Computed values

crystal; space group; functional; result; expt.
Al3 As2 Ga1 P2; Pm; SevenNet-0 (machine-learned potential); "G_Hill 34.69 GPa; E_Hill 90.60 GPa; VRH Poisson's ratio 0.306; empirical Vickers hardness estimate 5.238 GPa; polycrystalline longitudinal elastic wave velocity vl 6.047 km s⁻¹; transverse sound velocity vt of the polycrystalline aggregate 3.198 km s⁻¹"; -
ScAl2InN4; Pmmm; LDA; "G_Hill 155.7 GPa; E_Hill 381.9 GPa; maximum zone-centre vibrational frequency of the computational cell 730.0 1/cm; VRH Poisson's ratio 0.227; polycrystalline longitudinal elastic wave velocity vl 8.899 km s⁻¹; transverse sound velocity vt of the polycrystalline aggregate 5.290 km s⁻¹"; -
Ge1 N8 Si4 Sn1; Pm; PET-OMat-S+D3(BJ) (machine-learned potential); "G_Hill 76.06 GPa; E_Hill 200.5 GPa; maximum zone-centre vibrational frequency of the computational cell 1061 1/cm; mixing enthalpy with respect to Pm SnGe₅N₈ and Pm SnSi₅N₈ -14.29 meV atom⁻¹; VRH Poisson's ratio 0.318; empirical Vickers hardness estimate 11.49 GPa"; -
Hf1 Nb1 O8 Ti1 Zr1; Pmmm; MACE-MPA-0 (machine-learned potential); "G_Hill 84.87 GPa; E_Hill 223.7 GPa; maximum zone-centre vibrational frequency of the computational cell 753.3 1/cm; VRH Poisson's ratio 0.318; polycrystalline longitudinal elastic wave velocity vl 7.245 km s⁻¹; transverse sound velocity vt of the polycrystalline aggregate 3.743 km s⁻¹"; -
Cl4 N4 Sn1 Ti1 Zr2; Fmm2; r²SCAN+rVV10; "G_Hill 30.00 GPa; E_Hill 73.26 GPa; maximum zone-centre vibrational frequency of the computational cell 793.4 1/cm; mixing enthalpy with respect to Pmm2 ZrTiN₂Cl₂ and Pmm2 ZrSnN₂Cl₂ 0.429 meV atom⁻¹; VRH Poisson's ratio 0.221"; -
La8O4Se7S; P1; MACE-MPA-0 (machine-learned potential); "G_Hill 28.63 GPa; E_Hill 74.96 GPa; maximum zone-centre vibrational frequency of the computational cell 369.8 1/cm; mixing enthalpy with respect to P21/c La₂OSe₂ and P21/c La₂OS₂ 0.988 meV atom⁻¹; VRH Poisson's ratio 0.309; polycrystalline longitudinal elastic wave velocity vl 4.160 km s⁻¹"; -
ordered Hf₀.₅Ti₀.₅Si₂; Amm2; PET-MAD-S 1.6 (machine-learned potential); "G_Hill 97.05 GPa; E_Hill 233.3 GPa"; -
PdAu; Pm-3m; PBE; "G_Hill 30.96 GPa; E_Hill 86.88 GPa"; -
LaGe2NbO8; I-4m2; LDA; "G_Hill 65.41 GPa; E_Hill 175.9 GPa; elastic modulus C11 332.8 GPa; elastic modulus C12 64.17 GPa; elastic modulus C13 127.5 GPa; elastic modulus C33 420.9 GPa"; -
Cd1 Pb3 S2 Se2; I4/mmm; PBEsol; "G_Hill 28.98 GPa; E_Hill 74.71 GPa; maximum zone-centre vibrational frequency of the computational cell 154.4 1/cm; VRH Poisson's ratio 0.289; polycrystalline longitudinal elastic wave velocity vl 3.551 km s⁻¹; transverse sound velocity vt of the polycrystalline aggregate 1.935 km s⁻¹"; -
ilmenite-type LiNbO3; R-3; vdW-DF2; "G_Hill 30.18 GPa; E_Hill 80.34 GPa; elastic modulus C11 199.1 GPa; elastic modulus C12 89.32 GPa; elastic modulus C13 19.07 GPa; elastic modulus C33 114.8 GPa"; LiNbO3 (R3c): shear modulus 68 GPa, Young's modulus 170 GPa
L1₂-ordered AgPt₃; -; EAM (force field); "G_Hill 64.89 GPa; E_Hill 179.6 GPa; ΔH_mix from the Fm3̄m end members Ag and Pt 137.7 meV atom⁻¹; VRH Poisson's ratio 0.384; polycrystalline longitudinal elastic wave velocity vl 4.245 km s⁻¹; transverse sound velocity vt of the polycrystalline aggregate 1.843 km s⁻¹"; -
Co2 In1 Na3 O6; C2/m; PET-OMat-S (machine-learned potential); "G_Hill 66.46 GPa; E_Hill 164.9 GPa; maximum zone-centre vibrational frequency of the computational cell 539.9 1/cm; mixing enthalpy with respect to R3̄m NaCoO₂ and R3̄m NaInO₂ 58.23 meV atom⁻¹; VRH Poisson's ratio 0.241; polycrystalline longitudinal elastic wave velocity vl 6.171 km s⁻¹"; -
In2B2AsP3; Pm; PBEsol; "G_Hill 43.56 GPa; E_Hill 111.5 GPa; VRH Poisson's ratio 0.280; empirical Vickers hardness estimate 6.577 GPa"; -
Sr2Al3InS8; Pm; PET-OMat-S+D3(BJ) (machine-learned potential); "G_Hill 24.24 GPa; E_Hill 60.40 GPa; maximum zone-centre vibrational frequency of the computational cell 497.6 1/cm; mixing enthalpy with respect to Cccm SrIn₂S₄ and Cccm SrAl₂S₄ 10.66 meV atom⁻¹; VRH Poisson's ratio 0.246; polycrystalline longitudinal elastic wave velocity vl 4.767 km s⁻¹"; -
As1 I1 Sn2; R3̄m; PET-MAD-S 1.6 (machine-learned potential); "G_Hill 16.92 GPa; E_Hill 43.97 GPa; elastic modulus C11 59.90 GPa; elastic modulus C12 21.15 GPa; elastic modulus C13 28.42 GPa; elastic modulus C33 53.11 GPa"; -